compound  symmetry  system  method  remark  net spin moment of the cell [μB]  largest spin moment on one atom [μB]
AlGa₃In₄N₈  Cm  v_N[0] (site 2 of 8), 32-atom cell  PBEsol  doubtful  0.341  0.028